Computed values

[PBEsol] ordered Sn0.5Ge0.5Se2, two-dimensional (2D) nanosheet: electron affinity = 5.51 eV
[PBE0@PBE] In3Al2GaN6 [Cm], (010) surface, 10.0 Å film: electron affinity = 3.94 eV